Q: What does PBE+D3(BJ) give for Cs2TlBiBr6 (P4/mmm) (P4/mmm order with 67% unlike pairs)?
A: The energy relative to the Fm-3m ordering is 40.53 meV per atom.

Q: What does BLYP give for Ba₂ZrSnO₆ (P4/mmm, no. 123) (P4/mmm site ordering, fraction of unlike pairs = 67%)?
A: The energy relative to the Fm-3m ordering is 7.911 meV per atom.

Q: What does PET-OMat-S (machine-learned potential) give for MgPb₂TeO₆ (P4/mmm, no. 123) (P4/mmm site ordering, fraction of unlike pairs = 33%)?
A: The energy relative to the Fm-3m ordering is 129.5 meV per atom.

Q: What does TPSS give for Sr2ZrTiO6 (P4/mmm) (P4/mmm order with 33% unlike pairs) (remark: doubtful: it includes the strain energy of another functional's geometry)?
A: The energy relative to the Fm-3m ordering is 20.48 meV per atom.

Q: What does MACE-MPA-0 (machine-learned potential) give for BiInH₆ (P4/mmm, no. 123) (P4/mmm site ordering, fraction of unlike pairs = 67%)?
A: The energy relative to the Fm-3m ordering is 12.44 meV per atom.

Task: estimate the PBEsol+SOC result for Cs₂AgYBr₆ (P4/mmm, no. 123) (P4/mmm site ordering, fraction of unlike pairs = 33%) (remark: doubtful: it includes the strain energy of another functional's geometry).
Answer: energy relative to the Fm-3m ordering 45.62 meV per atom

Q: What does MACE-MPA-0 (machine-learned potential) give for WMoO₆ (P4/mmm, no. 123) (P4/mmm site ordering, fraction of unlike pairs = 33%)?
A: The energy relative to the Fm-3m ordering is -0.328 meV per atom.

Q: What does DFT (LDA) give for Rb₂ScAgBr₆ (P4/mmm, no. 123) (P4/mmm site ordering, fraction of unlike pairs = 33%) (remark: doubtful: it includes the strain energy of another functional's geometry)?
A: The energy relative to the Fm-3m ordering is 45.00 meV per atom.

Q: What does hybrid DFT (HSE06) give for Pb₂TiSnO₆ (P4/mmm, no. 123) (P4/mmm site ordering, fraction of unlike pairs = 67%) (remark: doubtful: it includes the strain energy of another functional's geometry)?
A: The energy relative to the Fm-3m ordering is 8.773 meV per atom.

Q: What does DFT-PBE give for Sr₂TiMnO₆ (P4/mmm, no. 123) (P4/mmm site ordering, fraction of unlike pairs = 33%) (remark: doubtful: it includes the strain energy of another functional's geometry)?
A: The energy relative to the Fm-3m ordering is 24.55 meV per atom.

Task: estimate the PET-MAD-S 1.6 (machine-learned potential) result for Cs₂LiYCl₆ (P4/mmm, no. 123) (P4/mmm site ordering, fraction of unlike pairs = 33%).
Answer: energy relative to the Fm-3m ordering 82.50 meV per atom

Q: What does DFT-PBEsol give for Li₂CaSi (P4/mmm, no. 123) (P4/mmm site ordering, fraction of unlike pairs = 67%) (remark: doubtful: it includes the strain energy of another functional's geometry)?
A: The energy relative to the Fm-3m ordering is 264.2 meV per atom.

Q: What does CHGNet 0.3.0 (machine-learned potential) give for Ba₂ScNbO₆ (P4/mmm, no. 123) (P4/mmm site ordering, fraction of unlike pairs = 67%)?
A: The energy relative to the Fm-3m ordering is 16.00 meV per atom.

Task: estimate the MACE-MPA-0 (machine-learned potential) result for Cs₂HgSe (P4/mmm, no. 123) (P4/mmm site ordering, fraction of unlike pairs = 33%).
Answer: energy relative to the Fm-3m ordering 74.10 meV per atom

Q: What does revPBE give for BaSrTi₂O₆ (P4/mmm, no. 123) (P4/mmm site ordering, fraction of unlike pairs = 33%) (remark: doubtful: it includes the strain energy of another functional's geometry)?
A: The energy relative to the Fm-3m ordering is -6.583 meV per atom.

Q: What does DFT-PBE give for Ni2MnIn (Pm-3m) (remark: doubtful)?
A: The energy relative to the Fm-3m ordering is 15.94 meV per atom.

Task: estimate the SevenNet-0 (machine-learned potential) result for Ba₂YBiO₆ (P4/mmm, no. 123) (P4/mmm site ordering, fraction of unlike pairs = 67%).
Answer: energy relative to the Fm-3m ordering 32.89 meV per atom

Task: estimate the rigid-ion Morse (force field) result for BaCaTi₂O₆ (P4/mmm, no. 123) (P4/mmm site ordering, fraction of unlike pairs = 67%).
Answer: energy relative to the Fm-3m ordering -9.881 meV per atom

Q: What does rigid-ion Morse (force field) give for Ca2TiSiO6 (P4/mmm) (P4/mmm order with 33% unlike pairs)?
A: The energy relative to the Fm-3m ordering is 7.756 meV per atom.

Task: estimate the DFT (LDA) result for MnNi₂Si (P4₂/mmc, no. 131) (remark: not the ground state; doubtful: it includes the strain energy of another functional's geometry).
Answer: energy relative to the Fm-3m ordering 99.17 meV per atom

Task: estimate the PBE0 result for ScPb₂SbO₆ (P4/mmm, no. 123) (P4/mmm site ordering, fraction of unlike pairs = 67%) (remark: doubtful: it includes the strain energy of another functional's geometry).
Answer: energy relative to the Fm-3m ordering 44.57 meV per atom

Q: What does SevenNet-0+D3(BJ) (machine-learned potential) give for Cs₂AgBiBr₆ (P4/mmm, no. 123) (P4/mmm site ordering, fraction of unlike pairs = 67%)?
A: The energy relative to the Fm-3m ordering is 27.73 meV per atom.

Task: estimate the DFT-PBE result for K₂NaScF₆ (P4/mmm, no. 123) (P4/mmm site ordering, fraction of unlike pairs = 33%).
Answer: energy relative to the Fm-3m ordering 92.35 meV per atom